Simulation summary

With PBEsol + Landauer transport, we obtain for the symmetric tilt boundary on the (10-14) plane of hcp osmium, rotation axis [1-210] (remark: the same calculation in r2SCAN missed its lab check) an areal resistance of 0.796 fΩ m², a 1 − T̄ (T̄ = mean electron transmission probability) of 54.3 % and a Landauer G/A of 0.6817 ×10¹⁵ S/m².
With PBEsol + spin-orbit coupling + Landauer transport, we obtain for the Σ19 (331)[1-10] symmetric tilt grain boundary in rock-salt TaC (remark: the same calculation in r2SCAN missed its lab check on pure metals' clean boundaries) an areal resistance of 2.42 fΩ m², a 1 − T̄ (T̄ = mean electron transmission probability) of 72.7 % and a Landauer G/A of 0.3007 ×10¹⁵ S/m².
With r2SCAN + Landauer transport, we obtain for the Σ59 (553)[1-10] symmetric tilt grain boundary in rock-salt ZrN (remark: this method missed its lab check on pure metals' clean boundaries; may not be converged) an areal resistance of 1.87 fΩ m², a 1 − T̄ (T̄ = mean electron transmission probability) of 68.4 % and a Landauer G/A of 0.3662 ×10¹⁵ S/m².
Calculations on the fcc Cu(111) / Pmmn Cu3Al(100) junction (bottom-up layer order, 4:1 surface-cell ratio, up to 1.1% applied strain, close-packed rows parallel) with LAK + Landauer transport (remark: the same calculation in r2SCAN missed its lab check on sharp joins of pure metals; an idealized interface) yield an areal resistance of 0.269 fΩ m², a mean electron reflection probability for incidence from the lower Cu of 23.9 %, a mean reflection probability, electrons incident from upper Cu<sub>3</sub>Al of 21.5 % and a Landauer G/A of 0.8416 ×10¹⁵ S/m².
With r2SCAN + Landauer transport, we obtain for the Σ53 (720)[001] symmetric tilt grain boundary in fcc Rh (remark: this method missed its lab check; may not be converged) an areal resistance of 0.458 fΩ m², a 1 − T̄ (T̄ = mean electron transmission probability) of 52.0 % and a Landauer G/A of 1.134 ×10¹⁵ S/m².
With PBEsol + Landauer transport, we obtain for the CsCl-type IrAl(110) / Si-terminated fluorite NiSi2(111) junction (listed from the bottom up, strained by up to 1.6%, each crystal's close-packed rows turned from the last one's by 9°) (remark: the same calculation in r2SCAN missed its lab check on sharp joins of pure metals; an idealized interface) an areal resistance of 5.46 fΩ m², a mean probability of reflection for electrons arriving from the underlying IrAl of 60.7 %, a mean reflection probability, electrons incident from upper NiSi<sub>2</sub> of 78.7 % and a Landauer G/A of 0.1277 ×10¹⁵ S/m².
Calculations on the Σ19 (32-50) twin boundary in WC-type WC with PBEsol + spin-orbit coupling + Landauer transport (remark: the same calculation in r2SCAN missed its lab check on pure metals' clean boundaries) yield an areal resistance of 10.6 fΩ m², a 1 − T̄ (T̄ = mean electron transmission probability) of 74.3 % and a Landauer G/A of 0.06992 ×10¹⁵ S/m².
With r2SCAN + Landauer transport, we obtain for the bcc Mo(001) / fcc Rh(001) junction (stack given from the bottom upwards, 10:13 matched surface cells, coherency strain up to 1.4%, azimuthal misorientation 15° between successive crystals' close-packed rows) (remark: this method missed its lab check; an idealized interface; it has moments that may be an artifact) an areal resistance of 1.32 fΩ m², a mean electron reflection probability for incidence from the lower Mo of 59.0 %, an average reflection probability R for electrons incident from the upper Rh side of 77.9 % and a Landauer G/A of 0.5169 ×10¹⁵ S/m².
With PBEsol + Landauer transport, we obtain for the C54 TiSi<sub>2</sub>(001)/O/C54 TiSi<sub>2</sub>(001) stack with an interfacial O coverage of 28.8 atoms/nm² (stack given bottom-up, no twist between close-packed rows, shortest axis a, longest axis c) (remark: the same calculation in r2SCAN missed its lab check on sharp joins of pure metals; an idealized interface; tunneling, so only an order of magnitude; its magnetic state is unsure; a lower structure may exist) an areal resistance of 723 fΩ m², a 1 − T̄ (T̄ = mean electron transmission probability) of 99.7 % and a Landauer G/A of 0.001379 ×10¹⁵ S/m².
Calculations on 15.8 O atoms per nm² between two MnP-type NiSi(010) crystals (stacking from bottom to top, close-packed rows parallel) with r2SCAN + Landauer transport (remark: this method missed its lab check on sharp joins of pure metals; an idealized interface; a lower structure may exist) yield an areal resistance of 46.6 fΩ m², a 1 − T̄ (T̄ = mean electron transmission probability) of 96.3 % and a Landauer G/A of 0.02066 ×10¹⁵ S/m².
Calculations on the fcc Rh(111) / D022 Al3Ti(112) junction (stack given from the bottom upwards, 13:3 matched surface cells, coherency strain up to 2.2%, azimuthal misorientation 21° between successive crystals' close-packed rows) with r2SCAN + Landauer transport (remark: this method missed its lab check on sharp joins of pure metals; an idealized interface; it has moments that may be an artifact) yield an areal resistance of 1.46 fΩ m², a mean electron reflection probability for incidence from the lower Rh of 82.9 %, a mean reflection probability, electrons incident from upper Al<sub>3</sub>Ti of 26.9 % and a Landauer G/A of 0.3771 ×10¹⁵ S/m².
Calculations on the Σ5 (210)[001] symmetric tilt grain boundary in θ-CuAl2 with LAK + Landauer transport (remark: the same calculation in r2SCAN missed its lab check on pure metals' clean boundaries; may include another fault beside the boundary) yield an areal resistance of 0.646 fΩ m², a 1 − T̄ (T̄ = mean electron transmission probability) of 36.8 % and a Landauer G/A of 0.5691 ×10¹⁵ S/m².
With PBEsol + Landauer transport, we obtain for the Σ3 (112)[1-10] symmetric tilt grain boundary (coherent twin) in bcc W (remark: the same calculation in r2SCAN missed its lab check) an areal resistance of 0.960 fΩ m², a 1 − T̄ (T̄ = mean electron transmission probability) of 46.9 % and a Landauer G/A of 0.4887 ×10¹⁵ S/m².
Calculations on the fcc Ir(111)/TiN(111)/fcc Ir(111) junction with 7 atomic layers of N-terminated rock-salt TiN (layers named in order from the bottom, domain matching 16:13:16 in surface cells, strain within 0.5%, close-packed rows offset in azimuth by 14° then 14° relative to the preceding layer, one lead twinned relative to the other) with PBEsol + Landauer transport (remark: the same calculation in r2SCAN missed its lab check on sharp joins of pure metals; an idealized interface; a lower structure may exist) yield an areal resistance of 2.03 fΩ m², a 1 − T̄ (T̄ = mean electron transmission probability) of 79.5 % and a Landauer G/A of 0.3905 ×10¹⁵ S/m².
Calculations on the C11b MoSi2(110) / 7.1 F atoms per nm² / C11b MoSi2(110) junction (listed from the bottom up, close-packed rows parallel) with LAK + Landauer transport (remark: the same calculation in r2SCAN missed its lab check on sharp joins of pure metals; an idealized interface; sensitive to the cell, as the crystal has few channels; a lower structure may exist) yield an areal resistance of 13.8 fΩ m², a 1 − T̄ (T̄ = mean electron transmission probability) of 58.9 % and a Landauer G/A of 0.04280 ×10¹⁵ S/m².
With LAK + Landauer transport, we obtain for the Σ3 (111)[1-10] symmetric tilt grain boundary in rock-salt TiN (remark: the same calculation in r2SCAN missed its lab check on pure metals' clean boundaries) an areal resistance of 0.552 fΩ m², a 1 − T̄ (T̄ = mean electron transmission probability) of 42.2 % and a Landauer G/A of 0.7644 ×10¹⁵ S/m².
With LDA + Landauer transport, we obtain for the (22-41)[1-100] symmetric tilt grain boundary in hcp Ti (remark: the same calculation in r2SCAN missed its lab check; its magnetic state is unsure) an areal resistance of 0.939 fΩ m², a 1 − T̄ (T̄ = mean electron transmission probability) of 37.7 % and a Landauer G/A of 0.4011 ×10¹⁵ S/m².
With PBEsol + Landauer transport, we obtain for fcc-Ir(111)/Si/fcc-Ir(111) with an interfacial Si areal density of 12.1 nm⁻² (stack order from bottom to top, close-packed directions parallel, twin-related electrodes) (remark: the same calculation in r2SCAN missed its lab check on sharp joins of pure metals; an idealized interface) an areal resistance of 0.967 fΩ m², a 1 − T̄ (T̄ = mean electron transmission probability) of 64.7 % and a Landauer G/A of 0.6693 ×10¹⁵ S/m².
Calculations on the hcp Hf (32-52) twin boundary with PBEsol + Landauer transport (remark: the same calculation in r2SCAN missed its lab check; a lower structure may exist; may depend on the cell's size) yield an areal resistance of 2.37 fΩ m², a 1 − T̄ (T̄ = mean electron transmission probability) of 55.6 % and a Landauer G/A of 0.2346 ×10¹⁵ S/m².
With PBEsol + Landauer transport, we obtain for the N-terminated rock-salt TaN(111) / L12 Al3Sc(111) junction (listed from the bottom up, matched at 13:4 surface cells, strained by up to 1.6%, each crystal's close-packed rows turned from the last one's by 14°) (remark: the same calculation in r2SCAN missed its lab check on sharp joins of pure metals; an idealized interface; a lower structure may exist) an areal resistance of 3.54 fΩ m², a mean probability of reflection for electrons arriving from the underlying TaN of 87.4 %, a mean reflection probability, electrons incident from upper Al<sub>3</sub>Sc of 61.2 % and a Landauer G/A of 0.2096 ×10¹⁵ S/m².
Calculations on the Σ33 (554)[1-10] symmetric tilt grain boundary in fcc Cu with PBEsol + Landauer transport (remark: the same calculation in r2SCAN missed its lab check) yield an areal resistance of 0.114 fΩ m², a 1 − T̄ (T̄ = mean electron transmission probability) of 11.3 % and a Landauer G/A of 0.9893 ×10¹⁵ S/m².
Calculations on the hcp Ru(0001) / C11b MoSi2(110) junction (bottom-up layer order, 3:1 surface-cell ratio, up to 1.9% applied strain, close-packed rows parallel) with r2SCAN + Landauer transport (remark: this method missed its lab check on sharp joins of pure metals; an idealized interface; sensitive to the cell, as the crystal has few channels) yield an areal resistance of 16.1 fΩ m², a mean electron reflection probability for incidence from the lower Ru of 97.2 %, a mean reflection probability, electrons incident from upper MoSi<sub>2</sub> of 58.2 % and a Landauer G/A of 0.04821 ×10¹⁵ S/m².
Calculations on the antiphase boundary on (1 1 1) with displacement vector 1/2[1 -1 0] in L12 Al3Lu with r2SCAN + Landauer transport (remark: this method missed its lab check on pure metals' clean boundaries) yield an areal resistance of 1.26 fΩ m², a 1 − T̄ (T̄ = mean electron transmission probability) of 40.6 % and a Landauer G/A of 0.3229 ×10¹⁵ S/m².
With LAK + Landauer transport, we obtain for the Al-rich APB on (1 0 0) with R = 1/2[1 -1 1] in CsCl-type RhAl (remark: the same calculation in r2SCAN missed its lab check on pure metals' clean boundaries) an areal resistance of 1.23 fΩ m², a 1 − T̄ (T̄ = mean electron transmission probability) of 35.9 % and a Landauer G/A of 0.2905 ×10¹⁵ S/m².
Calculations on Al substituting for Ru at the asymmetric 52.2° grain boundary (3 -4 0)/(2 -11 10) (Σ75) in CsCl-type RuAl (lowest arrangement found, 5.99 antisite atoms per nm²) with PBEsol + Landauer transport (remark: the same calculation in r2SCAN missed its lab check on pure metals' clean boundaries; a lower structure may exist; may depend on the cell's size; may not be converged) yield an areal resistance of 2.62 fΩ m², a mean electron reflectivity seen from the (3 -4 0) grain of 78.1 %, a mean electron reflectivity seen from the (2 -11 10) grain of 78.2 % and a Landauer G/A of 0.2982 ×10¹⁵ S/m².
With LAK + Landauer transport, we obtain for the Si-terminated fluorite NiSi2(111) / one sheet of graphene / Si-terminated fluorite NiSi2(111) junction (listed from the bottom up, matched at 3:7:3 surface cells, strained by up to 0.7%, each crystal's close-packed rows turned from the last one's by 11° then 11°, the two leads aligned, taking the sheet's zigzag rows) (remark: the same calculation in r2SCAN missed its lab check on sharp joins of pure metals; an idealized interface; tunneling, so only an order of magnitude) an areal resistance of 298 fΩ m², a 1 − T̄ (T̄ = mean electron transmission probability) of 99.4 % and a Landauer G/A of 0.003333 ×10¹⁵ S/m².
With r2SCAN + Landauer transport, we obtain for the Σ83 (119)[1-10] symmetric tilt grain boundary in fcc Al (remark: this method missed its lab check) an areal resistance of 0.301 fΩ m², a 1 − T̄ (T̄ = mean electron transmission probability) of 30.6 % and a Landauer G/A of 1.016 ×10¹⁵ S/m².
With LAK + Landauer transport, we obtain for the C40 TaSi2(0001) / 6.7 Cl atoms per nm² / C40 TaSi2(0001) junction (listed from the bottom up, close-packed rows parallel) (remark: the same calculation in r2SCAN missed its lab check on sharp joins of pure metals; an idealized interface) an areal resistance of 10.7 fΩ m², a 1 − T̄ (T̄ = mean electron transmission probability) of 78.2 % and a Landauer G/A of 0.07335 ×10¹⁵ S/m².
Calculations on the (112)[1-10] symmetric tilt grain boundary in C11b WSi<sub>2</sub> with PBEsol + Landauer transport (remark: the same calculation in r2SCAN missed its lab check on pure metals' clean boundaries; sensitive to the cell, as the crystal has few channels) yield an areal resistance of 10.1 fΩ m², a 1 − T̄ (T̄ = mean electron transmission probability) of 61.6 % and a Landauer G/A of 0.06090 ×10¹⁵ S/m².
Calculations on the D023 Al3Zr(114) / 7.7 O atoms per nm² / D023 Al3Zr(114) junction (listed from the bottom up, close-packed rows parallel, the two leads aligned) with LAK + Landauer transport (remark: the same calculation in r2SCAN missed its lab check on sharp joins of pure metals; an idealized interface) yield an areal resistance of 2.57 fΩ m², a 1 − T̄ (T̄ = mean electron transmission probability) of 49.5 % and a Landauer G/A of 0.1921 ×10¹⁵ S/m².
With PBEsol + spin-orbit coupling + Landauer transport, we obtain for the bcc Mo(110) / Os2Al3-type Os2Al3(110) junction (listed from the bottom up, matched at 13:3 surface cells, strained by up to 1.9%, each crystal's close-packed rows turned from the last one's by 2°) (remark: the same calculation in r2SCAN missed its lab check on sharp joins of pure metals; an idealized interface) an areal resistance of 2.62 fΩ m², a mean electron reflection probability for incidence from the lower Mo of 78.5 %, a mean reflection probability, electrons incident from upper Os<sub>2</sub>Al<sub>3</sub> of 53.1 % and a Landauer G/A of 0.2515 ×10¹⁵ S/m².
Calculations on the Σ15 (5-12)[11-2] symmetric tilt grain boundary in fluorite CoSi2 with PBEsol + Landauer transport (remark: the same calculation in r2SCAN missed its lab check on pure metals' clean boundaries; a lower structure may exist) yield an areal resistance of 1.76 fΩ m², a 1 − T̄ (T̄ = mean electron transmission probability) of 58.8 % and a Landauer G/A of 0.3338 ×10¹⁵ S/m².